According to PBEsol, ordered Mg$_{0.25}$Zn$_{0.75}$O (space group P$\bar{4}$m2) (remark: without LO-TO splitting) has a top zone-centre optical mode of 595 cm^-1.